Simulation summary

Crystal	System	Functional	Remark	Stable charge with the Fermi level at the VBM of amorphous InGaZnO4 [e]	Stable charge with the Fermi level at the CBM of amorphous InGaZnO4 [e]
Zn on Al's site near the interface of amorphous Al2O3 on amorphous InGaZnO4	0.4 Å into the amorphous Al2O3 from interface 2, at a site bonded to 4 O	DFT-HSE06	one site in one model; shallow levels aren't counted	1	-1
N replacing O near the interface of an amorphous SiO2 layer on amorphous InGaZnO4	3.0 Å into the amorphous InGaZnO4 from interface 1, at a site bonded to 1 Ga + 1 In + 2 Zn	DFT-r2SCAN	one site in one model; shallow levels aren't counted; includes a wider rearrangement of the stack; a more oxidized form may be more stable	5	-1